| Formula | Case | Theory | Remark | Energy to move that O into the electrode [eV] |
|---|---|---|---|---|
| polar o-phase (Pca21) ZrO2 (001) layer between two grounded Si-terminated WSi2 (001) contacts | 8 cation planes thick, tetragonal WSi2 strained to fit the film, abrupt single-domain model, polarization counted from cubic fluorite, polarized from bottom to top, with one O moved from the film's outermost layer into the electrode at the bottom interface, one per 53 Å², neutral cell | RPBE on r²SCAN+rVV10 geometries | the same calculation in r2SCAN+rVV10 missed its lab check | 3.53 |